DFT results

crystal	symmetry	case	lab value	method	result
W	Im-3m	-	shear modulus 148 GPa (polycrystal, 293 K), Young's modulus 410 GPa (wire), C11 501 GPa (bcc, single crystal, 298 K), C12 205 GPa (single crystal, 293 K), C44 153 GPa (single crystal), Poisson's ratio 0.28 (bulk)	GFN1-xTB (tight binding)	VRH shear modulus G 139.9 GPa; VRH Young's modulus 360.5 GPa; single-crystal elastic constant C11 423.9 GPa; single-crystal elastic constant C12 213.6 GPa; single-crystal elastic constant C44 169.4 GPa; Poisson's ratio (Hill) 0.288
MoNbRe2	C2/m	-	-	SevenNet-0 (machine-learned potential)	VRH shear modulus G 41.29 GPa; VRH Young's modulus 118.4 GPa; Poisson's ratio (Hill) 0.433; v_L (polycrystal) 4.911 km/s; isotropic aggregate V_S 1.686 km/s; Θ_D (elastic) 226.3 K
ZnO	R-3m	fixed NiO cell	unstrained ZnO (P63mc): Young's modulus 123.5 GPa (bulk reference value, conventional grain size); unstrained ZnO (zincite, P63mc): shear modulus 44.2 GPa (polycrystal, 298 K, 99% dense, ultrasonic interferometry)	PBEsol	VRH shear modulus G 95.48 GPa; VRH Young's modulus 259.1 GPa; single-crystal elastic constant C11 422.0 GPa; single-crystal elastic constant C12 234.6 GPa; single-crystal elastic constant C13 246.7 GPa; single-crystal elastic constant C33 408.1 GPa
ScN	P63mc	fixed InN cell	-	PET-OMAD-S (machine-learned potential)	VRH shear modulus G 59.36 GPa; VRH Young's modulus 148.3 GPa; single-crystal elastic constant C11 194.4 GPa; single-crystal elastic constant C12 78.41 GPa; single-crystal elastic constant C13 56.43 GPa; single-crystal elastic constant C33 135.2 GPa